transition-state theory on r2SCAN+rVV10 predicts that the reaction O-H* + Mo(C6H6)2 → O-Mo(C6H6)(C6H6·H)* at a full inhibitor layer of acetic acid (bound by AcOH + OH* → C2H3O2* + H2O; 3.4 per nm²), less one molecule per cell, on amorphous SiO2 with 4.1 OH per nm² (1.45 nm² cell, gas at 10 Pa) (remark: not checked against measurements; a spectator ligand has slipped on or left its metal; a structure isn't fully relaxed; an unconfirmed saddle; one patch of a glass that a learned potential made; the product can fall back, so it assumes a further step that takes 1 s; the slab has a lower form; with estimated vibrations) has a log10 of the site-normalized net reaction rate in s⁻¹ at 150 °C, with competing channels neglected of -19.3, a log10 of the site-normalized net reaction rate in s⁻¹ at 250 °C, with competing channels neglected of -18.3 and a log10 of the site-normalized net reaction rate in s⁻¹ at 350 °C, with competing channels neglected of -17.6.